DFT results

Compound & Symmetry & Case & Method & Remark & Result \\
\hline
La4N2SSe2 & C2/m & (010) surface, 8.0 Å film & HSE06 & - & calculated band-gap energy 1.61 eV \\
(101)-oriented Ir$_3$Si surface & I4/mcm & 8.7 Å film & PBEsol & - & calculated band-gap energy 0.00 eV \\
(10$\bar{1}$0)-oriented Zr$_2$Sn surface & P6$_3$/mmc & 8.7 Å film & PBEsol & - & DOS near E$_F$ (about ±0.2 eV) 0.982 states/eV per atom \\
MoVSe$_2$Te$_2$ & P3m1 & Mo-site W (W$_{\mathrm{Mo}}$), 1 in 4 & HSE06 & doubtful: it includes the strain energy of another functional's geometry & substitutional energy 0.47 eV \\
In4Al2P3As3 & P3m1 & neutral In-on-P antisite (site 1 of 3), 48-atom cell & HSE06 & - & calculated occupied-unoccupied gap 0.000 eV \\
K2NiF4-type Ca2SiO4 & I4/mmm & W substituting for Ca, 1 in 10 & BEEF-vdW & doubtful: it includes the strain energy of another functional's geometry & substitutional energy 9.43 eV \\
LaCu3Ge2 & P63/mmc & Ga substituting for Ge, 1 in 12 & vdW-DF2 & - & DOS near E$_F$ (about ±0.4 eV) 0.414 states/eV per atom \\
Co$_2$AuSn$_4$ & R$\bar{3}$m & Co-site Ni (Ni$_{\mathrm{Co}}$), 1 in 8 & rMS-RPBEl & doubtful: it includes the strain energy of another functional's geometry & substitutional energy -0.56 eV \\
NaCP & Pmmn & - & PET-OMat-S (machine-learned potential) & - & average volume per atom 24.4 Å³/atom \\
W$_2$Mo$_4$C$_5$Si & P3m1 & W-site vanadium (6-fold site), 16.7% V & HSE06 & - & DOS near E$_F$ (about ±0.4 eV) 0.258 states/eV per atom \\
WSnS$_3$Se & Pmm2 & - & TASK & - & DOS near E$_F$ (about ±0.4 eV) 0.307 states/eV per atom \\
(110)-oriented Au$_2$GaSn$_2$ surface & Cmc2$_1$ & 8.1 Å film & r2SCAN+rVV10 & - & calculated band-gap energy 0.00 eV \\
TiHf$_2$C$_2$N & P3m1 & neutral C antisite on the N site (C$_{\mathrm{N}}$), 24-atom cell, from the pure elements & r2SCAN & - & defect formation enthalpy ΔH$_f$ 1.76 eV \\
MgGa12 & Im-3 & - & PBEsol & - & formation energy from the elements -0.01 eV atom⁻¹ \\
(100)-oriented Sc$_5$GeS$_5$ surface & C2/m & 11.0 Å film & PBEsol & - & E$_{surf}$ 1.61 J/m^2 \\
La$_2$Pt$_3$NiAl$_4$ & P$\bar{4}$m2 & neutral Pt self-interstitial (Pt$_{\mathrm{i}}$), 30-atom cell & LDA & - & DOS near E$_F$ (about ±0.4 eV) 0.670 states/eV per atom \\
Ba2Au5Sb2As & P-4m2 & - & PET-OMat-S (machine-learned potential) & - & Hill shear modulus 10.76 GPa; modulus of elasticity (Hill average) 30.38 GPa; elastic modulus C$_{11}$ 89.38 GPa; elastic modulus C$_{12}$ 44.42 GPa; elastic modulus C$_{13}$ 40.90 GPa; elastic modulus C$_{33}$ 85.10 GPa \\
(110)-oriented MgYPd$_2$ surface & P4/mmm & 7.1 Å film & r2SCAN+D3(BJ) & - & calculated band-gap energy 0.00 eV \\
SrRh4P3 & P4/mmm & Se substituting for P (4-fold site), 1 in 12 & vdW-DF3-opt1 & - & DOS near E$_F$ (about ±0.4 eV) 0.406 states/eV per atom \\
scheelite-type SrMoO$_4$ & - & - & mBJ & - & calculated largest gap near E$_F$ 4.409 eV; calculated occupied-unoccupied gap 4.409 eV \\
La$_3$Rh$_4$Ga$_2$ & C2/m & neutral Rh antisite on the Ga site (Rh$_{\mathrm{Ga}}$), 27-atom cell & r2SCAN & - & avg. 1NN radial relaxation around the defect (+ outward, − inward) 0.065 Å; largest displacement magnitude among host-lattice atoms 0.270 Å \\
(100)-oriented Co$_2$Pt surface & C2/m & 15.4 Å film & PBEsol & - & mean NN distance 2.500 Å; z$_{max}$ − z$_{min}$ of the slab's atomic positions 14.01 Å; smallest interatomic separation 2.434 Å \\
BeZnTeS & Cm & - & PBEsol+D3 & doubtful: it includes the strain energy of another functional's geometry & formation energy from the elements -0.59 eV atom⁻¹ \\
blue gold (AuIn$_2$) & - & In-site Ru (Ru$_{\mathrm{In}}$), 12.5% Ru & MGGAC & doubtful & M$_{tot}$ per cell 1.95 Bohr magnetons \\
gamma-Nb$_5$Si$_3$ & - & Si-site Co (Co$_{\mathrm{Si}}$), 1 in 12 & PBEsol & - & DOS near E$_F$ (about ±0.4 eV) 0.715 states/eV per atom \\
(010)-oriented MgCd$_5$Te$_6$ surface & Cm & 13.7 Å film & HSE06 & - & E$_{surf}$ 0.24 J/m^2 \\
TaW$_2$Mo & F$\bar{4}$3m & neutral Mo antisite on the W site (Mo$_{\mathrm{W}}$) (next to 4 Mo and 4 W), 32-atom cell, from the pure elements & r2SCAN+D3(BJ)+SOC & - & defect formation enthalpy ΔH$_f$ 0.09 eV \\
TaRh & Pmma & Ta-site Ti (Ti$_{\mathrm{Ta}}$) (site 1 of 2), 1 in 12 & r2SCAN & - & lattice parameter a 13.65 Å; unit cell dimension b 2.858 Å; unit-cell parameter c 4.791 Å; average bond length at the dopant site (12 nearest neighbors) 2.805 Å; ΔV$_{atom}$/V$_{atom}$ -0.367 % \\
KTlS & P2$_1$/m & - & HSE06 & - & average volume per atom 32.5 Å³/atom \\
Ba$_4$CrCuF$_{12}$ & C2/m & - & r2SCAN & - & formation energy from the elements -3.65 eV atom⁻¹ \\
MgScCu2Ga2 & P-3m1 & neutral Mg-on-Cu antisite, 36-atom cell & LDA & - & DOS near E$_F$ (about ±0.4 eV) 0.410 states/eV per atom \\
MoPt$_4$ & I4/m & - & BEEF-vdW & - & DOS near E$_F$ (about ±0.4 eV) 0.906 states/eV per atom \\